## reaction Ni(CH3NC(CH3)NCH2)(Me-amd)* → Ni(Me-amd)* + CH3NC(CH3)NCH2* on Ni(111), Me-amd: N,N'-dimethylacetamidinate
rev-vdW-DF2 results
remark: the barrier may be too low, as DFT didn't follow the whole path; DFT didn't follow the whole path
Ni-N distance in the transition state (breaking bond): 2.63 Å
magnitude of the transition state's imaginary frequency (rigid slab): 77 cm-1
net Bader charge on the adsorbate in the transition state: -0.77 e
zero-point correction to the forward barrier: -0.06 eV